Simulation summary

Q: What does r2SCAN meta-GGA give for In4Sn3O12 in P1?
A: The median energy of the optical transitions is 8.905 eV.

Task: estimate the r2SCAN meta-GGA result for tantalum on the palladium site (TaPd) in kotulskite (PdTe) in P6₃/mmc (1 out of 16).
Answer: density of states within about 0.4 eV of the Fermi level 0.556 states/eV per atom